Relaxed structures from a DFT study of these cases:
- HfCl4 adsorbed on a full inhibitor layer of butyltrihydroxysilane (bound by Si(nBu)(OH)3 + OH* → SiC4H11O3* + H2O; 4.2 per nm²) on amorphous HfO2 with 6.7 OH per nm²
- the reaction [C4H10O3Si]H* + HfCl4 → [C4H10O3Si]HfCl3* + HCl at a full inhibitor layer of butyltrihydroxysilane (bound by Si(nBu)(OH)3 + OH* → SiC4H11O3* + H2O; 4.2 per nm²) on amorphous HfO2 with 6.7 OH per nm²
- the reaction HfCl4 → HfCl3* + Cl* at a full inhibitor layer of butyltrihydroxysilane (bound by Si(nBu)(OH)3 + OH* → SiC4H11O3* + H2O; 4.2 per nm²) on amorphous HfO2 with 6.7 OH per nm²
- the reaction O-H* + HfCl4 → O-HfCl3* + HCl at a full inhibitor layer of butyltrihydroxysilane (bound by Si(nBu)(OH)3 + OH* → SiC4H11O3* + H2O; 4.2 per nm²) on amorphous HfO2 with 6.7 OH per nm²
- HfCl4 adsorbed on a full inhibitor layer of butyltrihydroxysilane (bound by Si(nBu)(OH)3 + OH* → SiC4H11O3* + H2O; 4.2 per nm²), less one molecule per cell, on amorphous HfO2 with 6.7 OH per nm²
- the reaction HfCl4 → HfCl3* + Cl* at a full inhibitor layer of butyltrihydroxysilane (bound by Si(nBu)(OH)3 + OH* → SiC4H11O3* + H2O; 4.2 per nm²), less one molecule per cell, on amorphous HfO2 with 6.7 OH per nm²
- the reaction O-H* + HfCl4 → O-HfCl3* + HCl at a full inhibitor layer of butyltrihydroxysilane (bound by Si(nBu)(OH)3 + OH* → SiC4H11O3* + H2O; 4.2 per nm²), less one molecule per cell, on amorphous HfO2 with 6.7 OH per nm²
- the reaction [C4H10O3Si]H* + HfCl4 → [C4H10O3Si]HfCl3* + HCl at a full inhibitor layer of butyltrihydroxysilane (bound by Si(nBu)(OH)3 + OH* → SiC4H11O3* + H2O; 4.2 per nm²), less one molecule per cell, on amorphous HfO2 with 6.7 OH per nm²

They can include metastable forms and reference structures, such as a clean host or a free molecule. Learned potentials proposed many of the starting structures, and made any amorphous part.

A slab (C16Cl4H54Hf29O71Si4), relaxed in r2SCAN+rVV10 with the first 49 atoms held:
178
Lattice="11.0452 0 0 -0.3012 10.8186 0 0 0 32.5" pbc="T T F"
H 3.936 6.808 6
O 4.147 7.473 6.655
H 0.503 1.544 7.021
H 2.618 3.776 7.005
O 1.034 0.885 7.479
O 1.971 3.436 7.627
H 6.892 8.544 7.691
O 1.544 9.102 7.869
O 9.528 8.735 8.066
Hf 3.057 7.979 8.209
H 4.377 10.627 8.22
O 2.018 6.307 8.3
O 4.565 9.685 8.312
O 6.901 8.257 8.61
Hf -0.088 9.996 8.559
O 10.165 4.413 8.75
Hf 2.333 1.742 8.914
O 4.261 1.958 8.916
Hf 1.026 4.792 8.981
H 6.879 6.044 8.958
O 9.872 0.572 9.287
O 6.962 5.309 9.578
O 7.571 2.533 9.751
Hf 8.725 8.243 9.782
O 1.72 0.124 9.932
Hf 5.617 9.168 10.042
O 1.548 3.061 10.13
Hf 8.717 4.309 10.109
O 3.958 7.954 10.117
Hf 5.618 2.347 10.356
O 9.403 6.454 10.389
O 10.53 9.066 10.431
O 5.564 0.263 10.567
Hf 8.797 1.012 10.78
O 7.66 9.826 10.836
O 0.983 5.385 10.872
O 5.046 4.194 10.951
O 6.887 7.56 10.973
O 9.74 2.813 11.216
Hf 6.206 5.764 11.69
O 1.466 8.172 11.661
Hf 0.733 10.249 11.7
Hf -0.152 6.857 11.828
Hf 0.517 3.438 11.92
O 7.726 4.499 11.956
O 4.279 2.079 12.061
O 6.846 1.814 12.203
Hf 3.387 7.977 12.179
O 5.192 9.052 12.168
O 10.028 0.151 12.219
O 1.04 1.473 12.296
O 4.167 6.145 12.343
O 2.889 10.223 12.541
O 10.286 5.042 12.614
Hf 5.236 0.313 12.66
O 9.357 8.108 12.735
Hf 4.004 3.959 12.759
Hf 7.339 8.749 12.781
O 2.057 4.079 13.162
O 6.736 6.93 13.471
Hf 7.445 3.189 13.581
O 5.757 4.353 13.578
O 6.685 10.492 13.632
O 0.505 9.835 13.734
Hf 10.826 1.067 13.918
O 0.331 6.895 13.919
O 8.875 1.772 14.11
O -0.023 3.122 14.102
O 2.889 8.142 14.262
O 8.135 4.817 14.65
Hf 10.161 5.066 14.634
Hf 2.348 10.191 14.601
O 4.507 0.216 14.701
O 3.857 2.918 14.685
Hf 10.053 8.545 14.659
O 1.726 1.226 14.89
H 5.559 5.164 14.876
O 7.96 8.751 14.884
Hf 1.846 3.34 15.115
O 6.578 1.955 15.2
O 3.233 5.321 15.237
Hf 8.082 0.331 15.311
O 9.715 10.512 15.258
Hf 7.434 6.68 15.363
Hf 1.826 6.757 15.351
O 9.436 6.784 15.584
O 0.807 5.013 15.722
O 5.68 5.647 15.766
Hf 4.788 1.79 15.926
O 0.573 8.294 16.117
O 9.66 3.947 16.49
H 0.99 8.998 16.655
O 2.291 10.083 16.663
H 0.732 1.35 16.822
O 0.404 2.259 16.796
O 8.849 1.445 16.91
H 8.897 4.439 16.919
Hf 4.142 5.172 17.012
O 2.874 3.387 17.06
O 6.774 7.809 17.08
O 6.841 10.405 17.173
O 2.546 6.567 17.328
Si 9.884 2.562 17.36
O 5.378 3.331 17.366
H 9.651 9.226 17.352
H 6.312 3.655 17.465
H 6.054 7.255 17.633
H 7.145 0.362 17.79
H 2.232 3.176 17.765
O 4.175 0.98 17.856
Cl 7.623 5.17 17.986
H 4.311 8.303 18.031
Si 7.331 9.03 18.034
O 4.451 9.266 17.975
Si 3.177 10.288 17.995
O 4.989 6.656 18.246
H 2.298 6.931 18.185
C 9.147 9.059 18.304
H 9.494 8.081 18.658
H 10.128 5.143 18.883
H 10.483 10.62 19.003
H 0.609 4.322 19.13
H 9.105 0.19 19.226
C 9.923 3.003 19.152
O 4.173 4.588 19.232
Hf 4.461 2.591 19.313
C 9.52 10.184 19.295
H 5.691 9.26 19.423
Cl 6.669 1.539 19.498
H 8.89 3.036 19.511
C 10.607 4.342 19.453
H 1.929 8.867 19.457
O 6.627 9.011 19.492
C 2.256 9.914 19.557
H 10.411 2.205 19.719
H 1.348 10.506 19.664
Cl 2.116 2.228 19.778
Si 4.756 6.053 19.758
O 3.48 6.924 20.309
H 7.042 6.439 20.371
H 10.84 6.819 20.664
H 3.99 9.386 20.742
C 9.593 9.727 20.746
C 3.109 10.031 20.824
H 3.792 0.234 20.945
C 10.552 4.69 20.935
C 6.188 6.035 20.922
H 10.438 9.039 20.865
H 1.281 5.919 20.967
H 8.688 9.158 20.984
H 9.501 4.755 21.242
H 6.444 5 21.166
C 0.225 5.995 21.241
H 3.362 7.043 21.255
H 10.92 0.677 21.485
H -0.048 3.874 21.516
H 9.163 0.741 21.636
C 10.031 0.08 21.709
Cl 4.731 2.806 21.685
H 5.735 7.887 21.939
H 1.912 8.669 21.983
C 2.346 9.672 22.093
C 5.98 6.851 22.202
H 1.494 10.352 22.194
H 0.164 6.262 22.298
H 8.075 7.19 22.502
H 9.81 10.559 22.743
H 5.13 6.458 22.776
C 7.216 6.853 23.094
H 4.056 9.048 23.282
C 3.217 9.746 23.34
H 7.438 5.824 23.398
H 3.635 10.748 23.457
H 6.872 8.78 24.027
H 2.649 9.51 24.241
C 7.049 7.741 24.319
H 6.198 7.419 24.925
H 7.936 7.719 24.954

A slab (C16Cl3H53Hf29O71Si4), relaxed in r2SCAN+rVV10 with the first 49 atoms held:
176
Lattice="11.0452 0 0 -0.3012 10.8186 0 0 0 32.5" pbc="T T F"
H 3.936 6.808 6
O 4.147 7.473 6.655
H 0.503 1.544 7.021
H 2.618 3.776 7.005
O 1.034 0.885 7.479
O 1.971 3.436 7.627
H 6.892 8.544 7.691
O 1.544 9.102 7.869
O 9.528 8.735 8.066
Hf 3.057 7.979 8.209
H 4.377 10.627 8.22
O 2.018 6.307 8.3
O 4.565 9.685 8.312
O 6.901 8.257 8.61
Hf -0.088 9.996 8.559
O 10.165 4.413 8.75
Hf 2.333 1.742 8.914
O 4.261 1.958 8.916
Hf 1.026 4.792 8.981
H 6.879 6.044 8.958
O 9.872 0.572 9.287
O 6.962 5.309 9.578
O 7.571 2.533 9.751
Hf 8.725 8.243 9.782
O 1.72 0.124 9.932
Hf 5.617 9.168 10.042
O 1.548 3.061 10.13
Hf 8.717 4.309 10.109
O 3.958 7.954 10.117
Hf 5.618 2.347 10.356
O 9.403 6.454 10.389
O 10.53 9.066 10.431
O 5.564 0.263 10.567
Hf 8.797 1.012 10.78
O 7.66 9.826 10.836
O 0.983 5.385 10.872
O 5.046 4.194 10.951
O 6.887 7.56 10.973
O 9.74 2.813 11.216
Hf 6.206 5.764 11.69
O 1.466 8.172 11.661
Hf 0.733 10.249 11.7
Hf -0.152 6.857 11.828
Hf 0.517 3.438 11.92
O 7.726 4.499 11.956
O 4.279 2.079 12.061
O 6.846 1.814 12.203
Hf 3.387 7.977 12.179
O 5.192 9.052 12.168
O 10.036 0.144 12.219
O 1.044 1.477 12.328
O 4.161 6.136 12.349
O 2.882 10.224 12.528
O 10.286 5.037 12.595
Hf 5.236 0.317 12.669
O 9.364 8.091 12.741
Hf 4.004 3.96 12.785
Hf 7.343 8.753 12.768
O 2.046 4.065 13.186
O 6.7 6.941 13.448
Hf 7.466 3.168 13.572
O 5.765 4.32 13.599
O 6.688 10.485 13.63
O 0.5 9.836 13.748
Hf 10.82 1.058 13.94
O 0.355 6.874 13.912
O 8.884 1.74 14.096
O -0.052 3.131 14.139
O 2.883 8.153 14.254
O 8.178 4.803 14.61
Hf 10.184 5.087 14.601
Hf 2.36 10.215 14.592
O 4.5 0.221 14.692
O 3.828 2.913 14.744
Hf 10.068 8.544 14.669
H 5.68 5.047 14.948
O 7.966 8.739 14.858
O 1.68 1.224 14.969
O 6.595 1.925 15.137
Hf 1.816 3.325 15.153
O 3.276 5.321 15.233
Hf 8.071 0.306 15.315
Hf 7.457 6.668 15.299
O 9.711 10.51 15.306
Hf 1.875 6.749 15.361
O 9.448 6.776 15.564
O 0.785 5.038 15.767
O 5.814 5.53 15.841
Hf 4.85 1.821 15.952
O 0.534 8.206 16.157
H 1.012 8.927 16.626
O 2.3 9.921 16.622
O 9.512 4.178 16.714
O 0.216 2.341 16.848
O 8.687 1.583 16.863
H 0.55 1.443 16.975
Hf 4.192 5.041 17.01
O 2.668 3.48 17.111
O 7.156 7.492 17.198
O 7.037 10.185 17.179
H 9.927 4.849 17.273
O 2.719 6.632 17.323
Si 9.698 2.663 17.413
O 5.205 3.259 17.396
H 9.862 9.182 17.518
H 7.154 0.097 17.828
O 4.116 0.891 17.768
H 2.005 3.355 17.81
H 4.3 8.238 17.82
H 6.123 6.882 17.881
O 4.513 9.18 17.887
Si 3.204 10.18 17.928
Si 7.539 8.813 18.061
H 2.343 6.903 18.167
O 5.253 6.43 18.269
C 9.325 9.017 18.454
H 9.743 8.09 18.866
H 0.329 4.439 19.043
Hf 4.398 2.534 19.179
C 9.734 3.015 19.233
O 4.068 4.585 19.241
H 9.786 5.188 19.207
H 10.504 10.694 19.175
H 9.087 0.146 19.282
H 5.774 9.08 19.284
Cl 6.537 1.304 19.441
H 2.04 8.737 19.446
C 9.556 10.198 19.418
O 6.697 8.825 19.455
C 2.322 9.799 19.513
H 8.71 3 19.62
C 10.41 4.353 19.565
H 1.389 10.355 19.608
Cl 2.039 2.152 19.718
H 10.263 2.211 19.75
Si 4.902 5.879 19.81
H 7.283 5.971 20.137
O 3.783 6.869 20.46
H 4.129 9.467 20.665
C 6.45 5.725 20.81
C 3.172 9.992 20.771
H 3.737 0.228 20.903
H 1.347 5.849 20.892
H 10.853 6.721 20.908
C 9.575 9.779 20.882
H 10.406 9.081 21.041
C 10.656 4.563 21.054
H 6.597 4.692 21.135
H 8.654 9.227 21.101
H 4.012 7.392 21.232
C 0.346 5.866 21.332
H 0.194 3.72 21.435
H 10.913 0.72 21.617
Cl 4.727 2.807 21.579
H 9.694 4.544 21.576
H 9.153 0.823 21.717
H 6.277 7.698 21.689
C 10.005 0.147 21.826
H 2.112 8.5 21.909
C 6.483 6.672 22.019
H 8.616 6.88 22.006
C 2.475 9.527 22.046
H 1.583 10.143 22.2
H 0.459 6.048 22.403
H 5.695 6.391 22.729
C 7.827 6.672 22.738
H 9.746 10.644 22.868
H 8.027 5.669 23.131
H 4.272 8.985 23.146
C 3.385 9.617 23.263
H 3.738 10.64 23.406
H 7.715 8.707 23.47
C 7.883 7.7 23.859
H 2.874 9.303 24.175
H 8.852 7.694 24.361
H 7.116 7.503 24.612

A slab (C16Cl4H54Hf29O71Si4), relaxed in r2SCAN+rVV10 with the first 49 atoms held:
178
Lattice="11.0452 0 0 -0.3012 10.8186 0 0 0 32.5" pbc="T T F"
H 3.936 6.808 6
O 4.147 7.473 6.655
H 0.503 1.544 7.021
H 2.618 3.776 7.005
O 1.034 0.885 7.479
O 1.971 3.436 7.627
H 6.892 8.544 7.691
O 1.544 9.102 7.869
O 9.528 8.735 8.066
Hf 3.057 7.979 8.209
H 4.377 10.627 8.22
O 2.018 6.307 8.3
O 4.565 9.685 8.312
O 6.901 8.257 8.61
Hf -0.088 9.996 8.559
O 10.165 4.413 8.75
Hf 2.333 1.742 8.914
O 4.261 1.958 8.916
Hf 1.026 4.792 8.981
H 6.879 6.044 8.958
O 9.872 0.572 9.287
O 6.962 5.309 9.578
O 7.571 2.533 9.751
Hf 8.725 8.243 9.782
O 1.72 0.124 9.932
Hf 5.617 9.168 10.042
O 1.548 3.061 10.13
Hf 8.717 4.309 10.109
O 3.958 7.954 10.117
Hf 5.618 2.347 10.356
O 9.403 6.454 10.389
O 10.53 9.066 10.431
O 5.564 0.263 10.567
Hf 8.797 1.012 10.78
O 7.66 9.826 10.836
O 0.983 5.385 10.872
O 5.046 4.194 10.951
O 6.887 7.56 10.973
O 9.74 2.813 11.216
Hf 6.206 5.764 11.69
O 1.466 8.172 11.661
Hf 0.733 10.249 11.7
Hf -0.152 6.857 11.828
Hf 0.517 3.438 11.92
O 7.726 4.499 11.956
O 4.279 2.079 12.061
O 6.846 1.814 12.203
Hf 3.387 7.977 12.179
O 5.192 9.052 12.168
O 9.999 0.17 12.23
O 1.024 1.486 12.334
O 4.165 6.132 12.372
O 2.818 10.181 12.53
Hf 5.233 0.31 12.646
O 10.265 5.06 12.582
Hf 4.035 3.932 12.815
O 9.377 8.1 12.755
Hf 7.325 8.719 12.778
O 2.069 4.073 13.185
O 6.735 6.89 13.472
Hf 7.417 3.134 13.617
O 5.778 4.336 13.642
O 6.688 10.474 13.581
O 0.469 9.852 13.728
O 0.397 6.879 13.92
Hf 10.757 1.067 13.951
O -0.063 3.154 14.088
O 8.827 1.758 14.24
O 2.929 8.149 14.275
O 4.401 0.285 14.492
Hf 10.237 5.112 14.553
Hf 2.302 10.167 14.639
Hf 10.05 8.576 14.657
O 3.835 2.827 14.782
O 8.277 4.666 14.874
O 7.939 8.707 14.862
O 1.545 1.238 15.014
H 5.631 5.056 15.035
Hf 1.841 3.274 15.094
O 6.486 1.924 15.173
Hf 7.966 0.235 15.328
O 3.288 5.276 15.263
Hf 1.933 6.732 15.339
O 9.641 10.489 15.251
Hf 7.483 6.677 15.398
O 9.508 6.792 15.561
O 0.772 5.001 15.784
O 5.782 5.52 15.927
Hf 4.725 1.555 16.033
O 0.825 8.536 16
H 8.196 3.975 16.476
O 2.86 10.587 16.581
Cl 5.8 10.154 16.771
O 10.593 2.82 16.894
H 0.682 8.809 16.915
O 2.741 3.426 17.035
O 8.577 1.048 17.124
H 10.906 3.704 17.138
Hf 4.154 5.061 17.077
O 2.743 6.666 17.245
O 7.253 7.296 17.245
H 6.427 3.469 17.368
O 8.136 3.662 17.406
O 5.452 3.273 17.454
Si 9.182 2.405 17.72
H 2.35 3.2 17.886
H 8.549 10.249 17.92
H 0.741 0.124 18.097
H 2.526 7.06 18.108
O 8.866 9.341 18.096
O 4.072 1.316 18.245
Si 2.855 10.747 18.196
Si 7.945 8.051 18.49
H 4.495 9.343 18.721
O 4.872 6.417 18.79
H 9.99 6.842 18.757
C 1.462 0.133 18.926
H 5.436 7.218 18.882
O 3.566 9.483 18.943
O 3.79 4.337 19.244
H 1.392 1.144 19.35
H 8.654 5.898 19.378
C 9.087 6.902 19.38
O 6.635 8.454 19.436
C 9.619 2.291 19.513
Hf 5.007 2.588 19.549
H 0.464 3.369 19.499
H 0.94 8.91 19.649
H 10.085 1.308 19.658
H 6.54 9.373 19.734
H 10.112 4.376 19.837
O 2.474 6.57 19.854
C 10.548 3.389 20.036
Si 3.918 5.782 20.019
C 0.757 9.933 20.006
Cl 6.493 0.738 20.101
H 8.705 2.273 20.109
Cl 6.765 4.066 20.249
H 10.723 10.004 20.171
H 1.799 6.433 20.525
C 9.433 7.339 20.814
H 9.356 8.428 20.917
H 10.48 7.11 21.04
H 2.57 10.118 21.15
C 1.491 10.146 21.325
H 5.469 7.907 21.429
Cl 3.662 2.283 21.477
C 10.826 3.266 21.53
H 1.653 4.336 21.528
H 7.501 6.862 21.618
H 1.575 0.337 21.686
H 0.234 2.288 21.729
H 3.755 8.091 21.702
H 8.687 5.596 21.82
C 4.453 6.027 21.762
H 0.234 5.349 21.91
C 8.553 6.682 21.869
H 5.357 5.471 22.008
C 4.637 7.533 22.032
H 9.872 3.28 22.068
C 0.693 4.366 22.053
H 1.354 8.116 22.091
H 3.655 5.625 22.401
C 1.119 9.139 22.402
H 0.052 9.172 22.631
H 0.904 4.251 23.117
H 6.033 9.671 23.128
C 8.849 7.182 23.275
H 1.667 9.33 23.327
H 8.664 8.256 23.358
H 4.313 9.938 23.367
H 9.895 7.007 23.541
C 4.909 7.854 23.496
C 5.165 9.341 23.703
H 5.773 7.274 23.837
H 8.231 6.678 24.02
H 4.058 7.527 24.103
H 5.348 9.576 24.753

A slab (C16H54Hf28O71Si4), relaxed in r2SCAN+rVV10 with the first 49 atoms held:
173
Lattice="11.0452 0 0 -0.3012 10.8186 0 0 0 32.5" pbc="T T F"
H 3.936 6.808 6
O 4.147 7.473 6.655
H 0.503 1.544 7.021
H 2.618 3.776 7.005
O 1.034 0.885 7.479
O 1.971 3.436 7.627
H 6.892 8.544 7.691
O 1.544 9.102 7.869
O 9.528 8.735 8.066
Hf 3.057 7.979 8.209
H 4.377 10.627 8.22
O 2.018 6.307 8.3
O 4.565 9.685 8.312
O 6.901 8.257 8.61
Hf -0.088 9.996 8.559
O 10.165 4.413 8.75
Hf 2.333 1.742 8.914
O 4.261 1.958 8.916
Hf 1.026 4.792 8.981
H 6.879 6.044 8.958
O 9.872 0.572 9.287
O 6.962 5.309 9.578
O 7.571 2.533 9.751
Hf 8.725 8.243 9.782
O 1.72 0.124 9.932
Hf 5.617 9.168 10.042
O 1.548 3.061 10.13
Hf 8.717 4.309 10.109
O 3.958 7.954 10.117
Hf 5.618 2.347 10.356
O 9.403 6.454 10.389
O 10.53 9.066 10.431
O 5.564 0.263 10.567
Hf 8.797 1.012 10.78
O 7.66 9.826 10.836
O 0.983 5.385 10.872
O 5.046 4.194 10.951
O 6.887 7.56 10.973
O 9.74 2.813 11.216
Hf 6.206 5.764 11.69
O 1.466 8.172 11.661
Hf 0.733 10.249 11.7
Hf -0.152 6.857 11.828
Hf 0.517 3.438 11.92
O 7.726 4.499 11.956
O 4.279 2.079 12.061
O 6.846 1.814 12.203
Hf 3.387 7.977 12.179
O 5.192 9.052 12.168
O 10.033 0.163 12.222
O 1.044 1.49 12.354
O 4.17 6.147 12.368
O 2.864 10.217 12.529
O 10.262 5.041 12.585
Hf 5.215 0.317 12.677
O 9.373 8.104 12.744
Hf 4.008 3.95 12.776
Hf 7.338 8.745 12.769
O 2.031 4.126 13.151
O 6.756 6.908 13.454
Hf 7.442 3.154 13.581
O 5.776 4.344 13.59
O 6.674 10.476 13.613
O 0.493 9.848 13.757
O 0.369 6.858 13.911
Hf 10.793 1.061 13.968
O 8.863 1.749 14.168
O -0.048 3.148 14.155
O 2.874 8.156 14.252
O 3.791 2.858 14.583
Hf 10.226 5.123 14.567
Hf 2.345 10.247 14.614
O 4.46 0.274 14.653
Hf 10.06 8.551 14.673
O 8.247 4.671 14.85
O 7.943 8.724 14.874
O 1.607 1.248 15.042
H 5.542 5.181 14.975
O 6.554 1.938 15.132
Hf 1.852 3.345 15.085
Hf 8.01 0.274 15.337
O 3.15 5.17 15.31
O 9.664 10.491 15.284
Hf 7.424 6.702 15.357
Hf 1.917 6.763 15.365
O 9.432 6.769 15.533
O 0.726 5.007 15.85
O 5.687 5.685 15.83
Hf 4.794 1.882 15.972
O 0.535 8.2 16.146
H 8.137 4.117 16.422
H 0.993 8.914 16.638
O 2.339 9.93 16.64
O 6.532 10.014 16.902
O 8.533 1.274 17.033
O 2.946 3.132 16.968
Hf 4.125 5.044 17.109
O 3.035 6.91 17.107
O 5.456 3.411 17.243
O 7.071 7.467 17.232
O 10.582 2.908 17.321
H 6.42 3.611 17.327
H 5.741 10.505 17.272
H 10.871 3.823 17.431
O 8.095 3.912 17.388
O 4.652 0.523 17.515
H 3.228 7.677 17.677
H 9.605 9.637 17.651
Si 9.015 2.588 17.795
H 2.627 2.918 17.853
H 9.633 7.153 17.963
Si 7.236 8.904 17.968
Si 3.094 10.421 17.978
H 6.2 6.651 18.132
C 9.007 9.163 18.436
O 5.46 6.06 18.499
H 0.672 5.997 18.612
O 3.729 9.041 18.685
C 9.606 7.805 18.84
H 0.606 8.456 18.772
H 1.956 1.388 18.872
O 3.472 4.835 19.079
C 2.279 0.403 19.227
H 5.406 8.951 19.206
O 6.371 8.966 19.347
H 9.017 9.859 19.282
H 1.051 10.637 19.263
C -0.038 7.864 19.433
H 3.388 8.645 19.501
C 8.827 2.435 19.636
C 0.549 6.469 19.591
H 8.948 7.308 19.565
H 10.31 0.847 19.714
H 7.858 1.939 19.789
Si 4.598 5.66 19.869
H 4.957 0.727 20.081
H 8.725 3.431 20.081
H 1.526 6.473 20.072
H -0.117 5.834 20.184
H 4.101 2.242 20.26
C 9.925 1.644 20.358
H -0.06 8.386 20.397
H 7.612 5.5 20.538
C 2.878 0.514 20.636
H 10.783 2.301 20.55
O 3.983 7.029 20.581
C 4.217 1.244 20.701
H 5.891 3.779 20.661
C 5.661 4.764 21.083
H 2.698 10.327 21.061
H 2.164 1.022 21.292
H 4.497 7.357 21.323
H 8.622 0.334 21.44
C 6.971 5.482 21.428
C 9.446 1.022 21.666
H 6.797 6.536 21.683
H 10.703 10.34 21.784
H 5.081 4.572 21.994
H 9.741 5.236 21.957
C 4.74 1.351 22.127
H 5.712 1.846 22.165
H 9.02 1.804 22.304
C 10.544 0.285 22.417
H 7.799 3.742 22.364
H 4.858 0.36 22.573
C 7.713 4.812 22.58
H 0.29 0.971 22.728
H 4.051 1.918 22.76
C 9.095 5.401 22.821
H 9.041 6.48 22.988
H 9.861 10.609 23.312
H 7.104 4.891 23.487
H 9.58 4.952 23.689

A slab (C16Cl3H53Hf29O71Si4), relaxed in r2SCAN+rVV10 with the first 49 atoms held:
176
Lattice="11.0452 0 0 -0.3012 10.8186 0 0 0 32.5" pbc="T T F"
H 3.936 6.808 6
O 4.147 7.473 6.655
H 0.503 1.544 7.021
H 2.618 3.776 7.005
O 1.034 0.885 7.479
O 1.971 3.436 7.627
H 6.892 8.544 7.691
O 1.544 9.102 7.869
O 9.528 8.735 8.066
Hf 3.057 7.979 8.209
H 4.377 10.627 8.22
O 2.018 6.307 8.3
O 4.565 9.685 8.312
O 6.901 8.257 8.61
Hf -0.088 9.996 8.559
O 10.165 4.413 8.75
Hf 2.333 1.742 8.914
O 4.261 1.958 8.916
Hf 1.026 4.792 8.981
H 6.879 6.044 8.958
O 9.872 0.572 9.287
O 6.962 5.309 9.578
O 7.571 2.533 9.751
Hf 8.725 8.243 9.782
O 1.72 0.124 9.932
Hf 5.617 9.168 10.042
O 1.548 3.061 10.13
Hf 8.717 4.309 10.109
O 3.958 7.954 10.117
Hf 5.618 2.347 10.356
O 9.403 6.454 10.389
O 10.53 9.066 10.431
O 5.564 0.263 10.567
Hf 8.797 1.012 10.78
O 7.66 9.826 10.836
O 0.983 5.385 10.872
O 5.046 4.194 10.951
O 6.887 7.56 10.973
O 9.74 2.813 11.216
Hf 6.206 5.764 11.69
O 1.466 8.172 11.661
Hf 0.733 10.249 11.7
Hf -0.152 6.857 11.828
Hf 0.517 3.438 11.92
O 7.726 4.499 11.956
O 4.279 2.079 12.061
O 6.846 1.814 12.203
Hf 3.387 7.977 12.179
O 5.192 9.052 12.168
O 10.032 0.164 12.223
O 1.045 1.489 12.356
O 4.172 6.148 12.368
O 2.866 10.216 12.526
O 10.262 5.041 12.586
Hf 5.219 0.319 12.676
O 9.373 8.104 12.746
Hf 4.008 3.952 12.774
Hf 7.337 8.744 12.769
O 2.031 4.126 13.15
O 6.759 6.906 13.456
Hf 7.441 3.155 13.583
O 5.775 4.347 13.591
O 6.676 10.476 13.609
O 0.492 9.849 13.757
O 0.367 6.858 13.913
Hf 10.791 1.06 13.968
O 8.862 1.749 14.168
O -0.049 3.147 14.153
O 2.871 8.154 14.253
O 4.461 0.284 14.648
O 3.792 2.866 14.579
Hf 10.222 5.122 14.568
Hf 2.349 10.252 14.605
Hf 10.057 8.554 14.673
O 8.246 4.67 14.856
O 7.94 8.725 14.877
O 1.609 1.248 15.044
H 5.543 5.19 14.973
O 6.555 1.939 15.129
Hf 1.851 3.346 15.08
Hf 8.005 0.272 15.336
O 3.147 5.189 15.303
O 9.661 10.492 15.283
Hf 7.425 6.708 15.362
Hf 1.904 6.771 15.37
O 9.432 6.77 15.536
O 5.682 5.698 15.828
O 0.724 5.002 15.851
Hf 4.793 1.892 15.97
O 0.521 8.207 16.151
H 8.154 4.109 16.436
H 0.996 8.925 16.621
O 2.358 9.903 16.621
O 6.498 10.005 16.879
O 8.521 1.26 17.035
O 2.961 3.134 16.95
Hf 4.12 5.053 17.093
O 2.98 6.887 17.149
O 5.469 3.428 17.227
O 7.064 7.46 17.242
H 5.71 10.5 17.249
O 10.584 2.88 17.309
H 6.435 3.615 17.311
H 10.877 3.794 17.422
O 8.109 3.899 17.4
O 4.634 0.53 17.513
H 9.541 9.666 17.645
Si 9.021 2.565 17.802
H 3.11 7.616 17.78
H 2.679 2.943 17.854
H 9.596 7.184 18.05
Si 7.191 8.908 17.966
Si 3.05 10.461 17.966
H 6.176 6.661 18.166
C 8.952 9.206 18.445
O 5.386 6.132 18.522
H 1.876 1.479 18.714
H 0.589 6.051 18.748
H 0.561 8.565 18.666
O 3.589 9.094 18.795
C 9.591 7.881 18.893
C 2.176 0.506 19.116
O 3.509 4.717 19.058
H 0.944 10.746 19.111
H 5.339 8.927 19.217
O 6.305 8.971 19.327
H 8.948 9.932 19.265
C -0.028 8.018 19.409
C 8.839 2.401 19.641
C 0.612 6.661 19.656
H 8.977 7.413 19.674
H 3.213 8.967 19.673
H 10.346 0.838 19.762
H 7.88 1.881 19.785
Si 4.656 5.493 19.868
H 1.666 6.743 19.932
H 4.787 0.862 20.081
H 8.706 3.394 20.083
H 3.94 2.374 20.324
H -0.015 8.62 20.325
C 9.942 1.642 20.388
H 6.101 3.609 20.43
H 7.745 5.382 20.436
H 0.091 6.114 20.445
C 2.686 0.646 20.557
H 10.787 2.316 20.577
C 4.031 1.35 20.707
O 4.02 6.682 20.841
C 5.824 4.543 20.931
H 2.455 10.469 21.016
H 1.94 1.176 21.156
C 7.087 5.33 21.312
H 8.622 0.357 21.478
H 6.845 6.369 21.566
C 9.455 1.036 21.7
H 5.289 4.238 21.842
H 9.864 4.975 21.829
H 10.695 10.34 21.832
C 4.501 1.357 22.155
H 5.472 1.844 22.263
H 9.039 1.827 22.332
H 7.87 3.607 22.318
H 4.602 0.336 22.533
C 10.539 0.289 22.461
C 7.824 4.688 22.484
Hf 3.157 6.592 22.533
Cl 2.054 4.558 22.662
C 9.23 5.234 22.681
H 0.29 0.964 22.785
H 3.789 1.879 22.8
H 9.226 6.324 22.772
Cl 1.729 8.408 22.771
H 9.84 10.614 23.35
H 7.228 4.832 23.391
H 9.701 4.824 23.576
Cl 4.804 6.683 24.158
